DFT results

With PET-MAD (a learned potential), we obtain for Si hopping along Si⁰-Si³⁺-O at a Si(110)/SiO2 interface, model D (entry 18: Si-Si 2.36 Å, Si-O-Si 129°) at +3.0% strain an energy change in the hop of 0.536 eV and a migration barrier of 1.24 eV. With PET-MAD (a learned potential), we obtain for C hopping along C(for Si³⁺)-C(for O)-C(for Si⁴⁺) at a Si(111)/SiO2 interface, model A (across 40: Si-O-Si 159°) at -1.0% strain an energy change in the hop of 0.000 eV and a migration barrier of 3.74 eV. Calculations on carbon diffusing via Si⁰–Si²⁺–NH at the SiO₂/Si(001) interface, with NH substituted for oxygen (model A, entry 47, Si–Si bond length 2.36 Å, Si–O–Si bond angle 147°) with PET-MAD (a learned potential) yield an energy change in the hop of 1.47 eV and a migration barrier of 2.68 eV. With PET-MAD (a learned potential), we obtain for B diffusing via the O-Si⁴⁺-O path in a-SiO₂ strained by +8.0% (model B, site 1, Si-O-Si bond angles of 117° and 130°) an energy change in the hop of -0.644 eV and a migration barrier of 1.01 eV. Calculations on Ge migration along Si⁰–C–CH₂ (C replacing Si¹⁺, CH₂ replacing O) at the Si(110)/SiO₂ interface under +1.4% strain (model A, entry 46, Si–Si bond length 2.36 Å, Si–O–Si bond angle 146°) with r²SCAN (VASP, on a learned potential's structure) yield an energy change in the hop of -0.506 eV and a migration barrier of 1.68 eV. Calculations on O hopping along Si⁰-Si²⁺-CH2(for O) at a Si(001)/SiO2 interface, model A (entry 12: Si-Si 2.33 Å, Si-O-Si 138°) with PET-MAD (a learned potential) yield an energy change in the hop of 1.22 eV and a migration barrier of 3.15 eV. With PET-MAD (a learned potential), we obtain for Na hopping along O-Si⁴⁺-O in amorphous SiO2, model D (around 18: Si-O-Si 116° and 148°) an energy change in the hop of 1.65 eV and a migration barrier of 3.81 eV. With PET-MAD (a learned potential), we obtain for Si hopping along B(for Si⁰)-Si³⁺-O at a Si(001)/SiO2 interface, model A (entry 25: Si-Si 2.34 Å, Si-O-Si 140°) an energy change in the hop of -0.326 eV and a migration barrier of 0.727 eV. With PET-MAD (a learned potential), we obtain for platinum diffusion via O–Si⁴⁺–O around site 37 in model G of the -0.1%-strained SiO₂/Si(110) interface (∠Si–O–Si = 158° and 150°) an energy change in the hop of 0.904 eV and a migration barrier of 1.81 eV. With PET-MAD (a learned potential), we obtain for a single P hop via Si⁰-Si²⁺-O (Si(001)/SiO₂ interface, model A, entry #34, r(Si-Si) = 2.38 Å, θ(Si-O-Si) = 142°) an energy change in the hop of 1.19 eV and a migration barrier of 1.76 eV. With PET-MAD (a learned potential), we obtain for the O jump along Si(0)–Si(II)–SiH₂ (one O replaced by SiH₂) in model F of a thick interface between Si(001) and SiO₂ (case 52, Si–Si distance 2.33 Å, Si–O–Si angle 155°) strained by -3.0% an energy change in the hop of -0.454 eV and a migration barrier of 1.57 eV. With PET-MAD (a learned potential), we obtain for O hopping along Si⁰-Si³⁺-O at a thick Si(001)/SiO2 interface, model F (entry 7: Si-Si 2.35 Å, Si-O-Si 131°) an energy change in the hop of 6.19 eV and a migration barrier of 6.68 eV. Calculations on B hopping along Si²⁺-N(for O)-Si⁴⁺ at a Si(001)/SiO2 interface, model B (across 29: Si-O-Si 160°) with PET-MAD (a learned potential) yield an energy change in the hop of 0.358 eV and a migration barrier of 1.28 eV. Calculations on H migration in charge state +1 along the Si⁰–Si²⁺–O path at the Si(001)/SiO₂ interface (model A, entry 20, Si–Si bond length 2.36 Å, Si–O–Si bond angle 139°) with HSE06 (CP2K, on relaxed structures) yield an energy change in the hop of -0.145 eV and a migration barrier of 1.69 eV. With PET-MAD (a learned potential), we obtain for S hopping along Si²⁺-O-Si⁴⁺ at a Si(001)/SiO2 interface, model B (across 20: Si-O-Si 149°) at +6.0% strain an energy change in the hop of 0.258 eV and a migration barrier of 1.24 eV. Calculations on Ga migration along the Si⁰–Si²⁺–O path at the Si(001)/SiO₂ interface (model B, entry 27, Si–Si bond length 2.36 Å, Si–O–Si bond angle 143°) with PET-MAD (a learned potential) yield an energy change in the hop of 0.613 eV and a migration barrier of 0.712 eV. With hybrid DFT (HSE06), we obtain for Bi hopping along Si⁰-Si³⁺-O at a Si(001)/SiO2 interface, model A (entry 1: Si-Si 2.39 Å, Si-O-Si 118°) an energy change in the hop of 0.365 eV and a migration barrier of 1.01 eV. Calculations on As migration along the Si⁰-Si¹⁺-O path at the Si(111)/SiO₂ interface (model A, entry 40: Si-Si bond length 2.33 Å, Si-O-Si bond angle 140°) with PET-MAD (a learned potential) yield an energy change in the hop of 0.377 eV and a migration barrier of 1.23 eV. Calculations on Sb hopping along Si³⁺-O-Si⁴⁺ at a thick Si(001)/SiO2 interface, model C (across 30: Si-O-Si 167°) with PET-MAD (a learned potential) yield an energy change in the hop of -0.943 eV and a migration barrier of 0.528 eV. With PET-MAD (a learned potential), we obtain for N diffusing in amorphous SiO₂ by the O-Si⁴⁺-O pathway (model B, site 144, Si-O-Si bond angles of 164° and 140°) an energy change in the hop of 0.0118 eV and a migration barrier of 1.95 eV. Calculations on the phosphorus atom moving along the Si⁰–Si³⁺–CH₂ linkage (CH₂-for-O substitution) at the interface between (110) silicon and SiO₂ (entry 19 of model A, Si–Si distance 2.37 Å, Si–O–Si angle 139°) subjected to +5.7% strain with PET-MAD (a learned potential) yield an energy change in the hop of 0.893 eV and a migration barrier of 1.66 eV. With PET-MAD (a learned potential), we obtain for O hopping along Sn(for Si⁰)-Si²⁺-CH2(for O) at a Si(001)/SiO2 interface, model A (entry 8: Si-Si 2.39 Å, Si-O-Si 136°) an energy change in the hop of 1.45 eV and a migration barrier of 2.66 eV. Calculations on the Pb hop at a rough Si(001)–SiO₂ boundary (path Si²⁺-O-Si⁴⁺, across 15, θ(Si-O-Si) = 142°) with hybrid DFT (HSE06) yield an energy change in the hop of 0.521 eV and a migration barrier of 0.521 eV. Calculations on the Si³⁺–Si³⁺–O jump of Ge in model B of the SiO₂/Si(001) interface (entry 1, 2.26 Å Si–Si bond, 123° Si–O–Si angle) with PET-MAD (a learned potential) yield an energy change in the hop of -2.43 eV and a migration barrier of 0 eV. Calculations on lead moving from the NH-substituted O site past Si⁴⁺ to O at the interface between Si(001) and SiO₂ (model A, Si–O–Si angles of 148° and 148° around site 28) with PET-MAD (a learned potential) yield an energy change in the hop of -0.908 eV and a migration barrier of 0.114 eV. With PET-MAD (a learned potential), we obtain for Pd jump around site 30 in a-SiO₂ model A (path S→Si⁴⁺→S, both S on O sites, Si-O-Si = 127°, 132°) an energy change in the hop of 0.0441 eV and a migration barrier of 0.392 eV. With PET-MAD (a learned potential), we obtain for Si hopping along Ge(for Si³⁺)-O-Si⁴⁺ at a Si(110)/SiO2 interface, model D (across 3: Si-O-Si 125°) at +4.0% strain an energy change in the hop of 1.47 eV and a migration barrier of 2.14 eV. Calculations on the B jump along Si(0)–C–O with C in place of Si(III) at the SiO₂/Si(110) interface (model A, entry 1, d(Si–Si) = 2.33 Å, θ(Si–O–Si) = 125°) with PET-MAD (a learned potential) yield an energy change in the hop of -1.62 eV and a migration barrier of 0.32 eV. With PET-MAD (a learned potential), we obtain for the Ga diffusion path Ge–O–Si⁴⁺ across bridge 1 (∠Si–O–Si = 125°) in -1.2%-strained Si(110)/SiO₂ interface model A with Ge substituting for Si³⁺ and a net charge of +1 an energy change in the hop of 1.44 eV and a migration barrier of 1.56 eV. With PET-MAD (a learned potential), we obtain for Si(111)/SiO₂ interface model A with Al migrating along the 159° Si3+–O–Si4+ linkage across site 40 an energy change in the hop of 0.323 eV and a migration barrier of 1.16 eV. Calculations on the phosphorus jump along the O–Sn–O linkage, where tin replaces Si⁴⁺, around site 20 in model A of the Si(001)–SiO₂ interface (Si–O–Si bond angles 144° and 132°) with PET-MAD (a learned potential) yield an energy change in the hop of -0.579 eV and a migration barrier of 0.818 eV. With PET-MAD (a learned potential, repeats: 2x2x1), we obtain for S diffusion in amorphous SiO₂ via O–Si⁴⁺–NH with NH substituted for O (model A, around 28: ∠Si–O–Si = 126° and 147°) an energy change in the hop of -0.918 eV and a migration barrier of 2.69 eV.